Simulation summary

Formula & Space group & Functional & Result \\
\hline
Li$_3$EuMnN$_3$ & R-3 & DFT (r2SCAN) & per-atom electron population of the occupied Eu(5d) states 1.2; band center ε_5d − E$_{VBM}$ of occupied Eu states -3.78 eV; per-atom electron population of the occupied Eu(4f) states 6.8; band center ε_4f − E$_{VBM}$ of occupied Eu states -0.31 eV; per-atom electron population of the occupied Mn(3d) states 5.3; band center ε_3d − E$_{VBM}$ of occupied Mn states -3.97 eV \\
La$_2$Ni$_7$Ga$_{12}$ & P-6 & DFT (r2SCAN) & per-atom electron population of the occupied Ga(4s) states 1.1; occupied Ga 4s band centre relative to E$_F$ -6.82 eV; per-atom electron population of the occupied Ga(4p) states 2.2; occupied Ga 4p band centre relative to E$_F$ -3.88 eV \\
TiPtCu & I4mm & DFT (r2SCAN) & per-atom electron population of the occupied Ti(3d) states 2.9; occupied Ti 3d band centre relative to E$_F$ -2.62 eV; per-atom electron population of the occupied Pt(5d) states 9.0; occupied Pt 5d band centre relative to E$_F$ -4.01 eV; per-atom electron population of the occupied Cu(3d) states 9.7; occupied Cu 3d band centre relative to E$_F$ -3.31 eV \\
C$_6$N$_3$S$_2$F$_4$ & C2/c & r2SCAN+rVV10 & per-atom electron population of the occupied F(2p) states 5.0; band center ε_2p − E$_{VBM}$ of occupied F states -7.48 eV \\
Co2ZnB & C2/m & DFT (r2SCAN) & per-atom electron population of the occupied Co(3d) states 7.9; occupied Co 3d band centre relative to E$_F$ -2.50 eV; per-atom electron population of the occupied Zn(3d) states 10; occupied Zn 3d band centre relative to E$_F$ -7.55 eV; per-atom electron population of the occupied B(2p) states 2.8; occupied B 2p band centre relative to E$_F$ -5.45 eV \\
Tl$_2$CeAs$_2$O$_6$ & C2/m & r2SCAN+rVV10 & per-atom electron population of the occupied Ce(4f) states 0.9; band center ε_4f − E$_{VBM}$ of occupied Ce states -2.33 eV; per-atom electron population of the occupied As(4s) states 1.2; band center ε_4s − E$_{VBM}$ of occupied As states -7.69 eV; per-atom electron population of the occupied As(4p) states 1.8; band center ε_4p − E$_{VBM}$ of occupied As states -4.41 eV \\
HfTi$_2$Se$_6$ & P-31m & r2SCAN+rVV10 & per-atom electron population of the occupied Hf(5d) states 2.7; per-atom electron population of the occupied Ti(3d) states 2.6; occupied Ti 3d band centre relative to E$_F$ -3.06 eV; per-atom electron population of the occupied Se(4p) states 4.5; occupied Se 4p band centre relative to E$_F$ -3.01 eV \\
BiIn$_2$Te$_4$ & P4/nnc & r2SCAN+rVV10 & per-atom electron population of the occupied Bi(6s) states 2.0; band center ε_6s − E$_{VBM}$ of occupied Bi states -10.49 eV; per-atom electron population of the occupied Bi(6p) states 2.7; band center ε_6p − E$_{VBM}$ of occupied Bi states -2.61 eV; per-atom electron population of the occupied In(5s) states 1.1; band center ε_5s − E$_{VBM}$ of occupied In states -5.76 eV \\
La2CuIn3 & Pmm2 & DFT (r2SCAN) & per-atom electron population of the occupied In(5s) states 1.1; occupied In 5s band centre relative to E$_F$ -5.77 eV; per-atom electron population of the occupied In(5p) states 2.2; occupied In 5p band centre relative to E$_F$ -2.03 eV \\
Cu2InF6 & P-1 & r2SCAN+U & per-atom electron population of the occupied Cu(3d) states 9.5; band center ε_3d − E$_{VBM}$ of occupied Cu states -2.84 eV; per-atom electron population of the occupied In(5s) states 0.4; band center ε_5s − E$_{VBM}$ of occupied In states -8.43 eV; per-atom electron population of the occupied In(5p) states 0.5; band center ε_5p − E$_{VBM}$ of occupied In states -6.80 eV \\
CaFe$_2$O(BO$_3$)$_2$ & R32 & r2SCAN+U & per-atom electron population of the occupied Fe(3d) states 5.7; band center ε_3d − E$_{VBM}$ of occupied Fe states -4.84 eV; per-atom electron population of the occupied B(2p) states 1.0; band center ε_2p − E$_{VBM}$ of occupied B states -4.42 eV; per-atom electron population of the occupied O(2p) states 5.1; band center ε_2p − E$_{VBM}$ of occupied O states -2.72 eV \\
Cu2Au6Ge & C2/m & DFT (r2SCAN) & per-atom electron population of the occupied Cu(3d) states 9.8; occupied Cu 3d band centre relative to E$_F$ -2.47 eV; per-atom electron population of the occupied Au(5d) states 9.7; occupied Au 5d band centre relative to E$_F$ -4.72 eV; per-atom electron population of the occupied Ge(4s) states 1.7; occupied Ge 4s band centre relative to E$_F$ -8.47 eV \\
K$_4$VBr$_6$ & R-3c & r2SCAN+U+rVV10 & per-atom electron population of the occupied K(3p) states 6.0; band center ε_3p − E$_{VBM}$ of occupied K states -13.22 eV; per-atom electron population of the occupied V(3d) states 3.6; band center ε_3d − E$_{VBM}$ of occupied V states -0.68 eV; per-atom electron population of the occupied Br(4p) states 5.7; band center ε_4p − E$_{VBM}$ of occupied Br states -2.48 eV \\
C$_9$H$_{16}$N$_2$O$_6$ & Cc & r2SCAN+rVV10 & per-atom electron population of the occupied C(2p) states 2.6; band center ε_2p − E$_{VBM}$ of occupied C states -4.52 eV; per-atom electron population of the occupied H(1s) states 0.6; band center ε_1s − E$_{VBM}$ of occupied H states -5.25 eV; per-atom electron population of the occupied O(2p) states 4.7; band center ε_2p − E$_{VBM}$ of occupied O states -3.17 eV \\
ZrTi$_3$Nb$_3$ & P2$_1$/m & DFT (r2SCAN) & per-atom electron population of the occupied Zr(4d) states 3.1; occupied Zr 4d band centre relative to E$_F$ -1.58 eV; per-atom electron population of the occupied Ti(3d) states 2.8; occupied Ti 3d band centre relative to E$_F$ -1.20 eV; per-atom electron population of the occupied Nb(4d) states 4.5; occupied Nb 4d band centre relative to E$_F$ -1.51 eV \\
MgZn$_2$TeO$_6$ & C2/c & DFT (r2SCAN) & per-atom electron population of the occupied O(2p) states 5.2; band center ε_2p − E$_{VBM}$ of occupied O states -2.45 eV \\
Li$_2$YScTe$_4$ & P2/m & r2SCAN+rVV10 & per-atom electron population of the occupied Y(4d) states 1.9; per-atom electron population of the occupied Sc(3d) states 1.6; band center ε_3d − E$_{VBM}$ of occupied Sc states -2.19 eV; per-atom electron population of the occupied Te(5s) states 1.7; band center ε_5s − E$_{VBM}$ of occupied Te states -10.60 eV; per-atom electron population of the occupied Te(5p) states 4.8 \\
LuMnGe$_2$ & Cmmm & DFT (r2SCAN) & per-atom electron population of the occupied Lu(5d) states 2.3; occupied Lu 5d band centre relative to E$_F$ -3.00 eV; per-atom electron population of the occupied Lu(4f) states 14; occupied Lu 4f band centre relative to E$_F$ -4.89 eV; per-atom electron population of the occupied Mn(3d) states 5.6; occupied Mn 3d band centre relative to E$_F$ -2.89 eV \\
Cs$_2$RbGe$_2$Cl$_7$ & C2/m & r2SCAN+rVV10 & per-atom electron population of the occupied Cs(5p) states 6.0; band center ε_5p − E$_{VBM}$ of occupied Cs states -8.26 eV; per-atom electron population of the occupied Rb(4p) states 6.0; band center ε_4p − E$_{VBM}$ of occupied Rb states -10.94 eV; per-atom electron population of the occupied Ge(4s) states 1.9; band center ε_4s − E$_{VBM}$ of occupied Ge states -6.49 eV \\
VPO$_4$ & Cc & r2SCAN+U & per-atom electron population of the occupied V(3d) states 3.0; band center ε_3d − E$_{VBM}$ of occupied V states -2.41 eV; per-atom electron population of the occupied P(3p) states 1.0; band center ε_3p − E$_{VBM}$ of occupied P states -6.90 eV; per-atom electron population of the occupied O(2p) states 5.0; band center ε_2p − E$_{VBM}$ of occupied O states -4.63 eV \\
MoRu & C2/m & DFT (r2SCAN) & per-atom electron population of the occupied Mo(4d) states 5.1; occupied Mo 4d band centre relative to E$_F$ -2.67 eV; per-atom electron population of the occupied Ru(4d) states 7.2; occupied Ru 4d band centre relative to E$_F$ -2.87 eV \\
K$_3$BiF$_8$ & C2/c & DFT (r2SCAN) & per-atom electron population of the occupied K(3p) states 6.0; band center ε_3p − E$_{VBM}$ of occupied K states -9.34 eV; per-atom electron population of the occupied Bi(6s) states 1.0; band center ε_6s − E$_{VBM}$ of occupied Bi states -7.90 eV; per-atom electron population of the occupied Bi(6p) states 0.8; band center ε_6p − E$_{VBM}$ of occupied Bi states -3.50 eV \\
Fr2ZnF5 & P4/mmm & DFT (r2SCAN) & per-atom electron population of the occupied Zn(3d) states 9.6; band center ε_3d − E$_{VBM}$ of occupied Zn states -4.93 eV; per-atom electron population of the occupied F(2p) states 5.7; band center ε_2p − E$_{VBM}$ of occupied F states -1.81 eV \\
SrAgMnTe3 & P21/m & r2SCAN+rVV10 & per-atom electron population of the occupied Te(5p) states 4.9; occupied Te 5p band centre relative to E$_F$ -2.55 eV \\
C16H38Cl2CuN6O8 & P-1 & r2SCAN+rVV10 & per-atom electron population of the occupied N(2p) states 3.5; band center ε_2p − E$_{VBM}$ of occupied N states -5.54 eV; per-atom electron population of the occupied H(1s) states 0.7; band center ε_1s − E$_{VBM}$ of occupied H states -5.71 eV; per-atom electron population of the occupied Cu(3d) states 9.4; band center ε_3d − E$_{VBM}$ of occupied Cu states -2.55 eV \\
ZrFeAs$_2$ & P4/nmm & DFT (r2SCAN) & per-atom electron population of the occupied As(4p) states 3.7; occupied As 4p band centre relative to E$_F$ -4.60 eV \\
MgZrRuSn & F-43m & DFT (r2SCAN) & per-atom electron population of the occupied Zr(4d) states 3.4; band center ε_4d − E$_{VBM}$ of occupied Zr states -1.89 eV; per-atom electron population of the occupied Ru(4d) states 7.6; band center ε_4d − E$_{VBM}$ of occupied Ru states -1.90 eV; per-atom electron population of the occupied Sn(5s) states 1.3; band center ε_5s − E$_{VBM}$ of occupied Sn states -8.40 eV \\
Mg$_2$InN & P6$_3$/mmc & DFT (r2SCAN) & per-atom electron population of the occupied In(5s) states 1.4; occupied In 5s band centre relative to E$_F$ -4.99 eV; per-atom electron population of the occupied In(5p) states 2.3; occupied In 5p band centre relative to E$_F$ -2.89 eV; per-atom electron population of the occupied N(2p) states 5.1; occupied N 2p band centre relative to E$_F$ -2.87 eV \\
FrFeTe$_2$ & Immm & r2SCAN+rVV10 & per-atom electron population of the occupied Fe(3d) states 6.5; band center ε_3d − E$_{VBM}$ of occupied Fe states -3.63 eV; per-atom electron population of the occupied Te(5s) states 1.9; band center ε_5s − E$_{VBM}$ of occupied Te states -10.78 eV; per-atom electron population of the occupied Te(5p) states 4.8; band center ε_5p − E$_{VBM}$ of occupied Te states -2.05 eV \\
LaIrAl2 & Cmcm & DFT (r2SCAN) & per-atom electron population of the occupied La(5d) states 2.1; occupied La 5d band centre relative to E$_F$ -2.54 eV; per-atom electron population of the occupied La(4f) states 0.2; occupied La 4f band centre relative to E$_F$ -1.81 eV; per-atom electron population of the occupied Ir(5d) states 8.2; occupied Ir 5d band centre relative to E$_F$ -3.05 eV \\
Ba$_5$Ge$_2$Si & I4/mcm & DFT (r2SCAN) & per-atom electron population of the occupied Ba(5p) states 6.0; occupied Ba 5p band centre relative to E$_F$ -14.24 eV; per-atom electron population of the occupied Ge(4s) states 1.7; occupied Ge 4s band centre relative to E$_F$ -7.67 eV; per-atom electron population of the occupied Ge(4p) states 4.0; occupied Ge 4p band centre relative to E$_F$ -1.48 eV \\
RhPdP & F-43m & DFT (r2SCAN) & per-atom electron population of the occupied Rh(4d) states 8.3; occupied Rh 4d band centre relative to E$_F$ -3.39 eV; per-atom electron population of the occupied Pd(4d) states 9.0; occupied Pd 4d band centre relative to E$_F$ -4.43 eV; per-atom electron population of the occupied P(3p) states 3.4; occupied P 3p band centre relative to E$_F$ -6.13 eV \\